{"formula": "reaction Ru(Me-amd)2(CO)2* → Ru(Me-amd)2(CO)* + CO* on Ru(10-15) precovered with 5.9 Si per nm²", "case": "1.69 nm² cell, Me-amd: N,N'-dimethylacetamidinate", "xc": "harmonic transition-state theory on RPBE//rev-vdW-DF2", "remark": "no saddle, as the path falls straight to the products; may be too fast, as any rise to the separated fragments isn't counted", "log10 of the reactive sticking coefficient at 300 °C": -13.4}